{"formula": "MgAl28O42", "sg": "R3", "case": "neutral vacant Al site", "xc": "r2SCAN", "change of the net moment by a vacancy [μB]": 1}
{"formula": "Mg2CoNiIr2", "sg": "Ama2", "case": "neutral vacant Mg site", "xc": "r2SCAN", "change of the net moment by a vacancy [μB]": 0.01}
{"formula": "Li4Ag9Te2", "sg": "P-3", "case": "neutral vacant Li site", "xc": "r2SCAN", "change of the net moment by a vacancy [μB]": 0.00}
{"formula": "La2Ni3CuSb4", "sg": "P-4m2", "case": "neutral vacant Ni site", "xc": "r2SCAN", "change of the net moment by a vacancy [μB]": 0.00}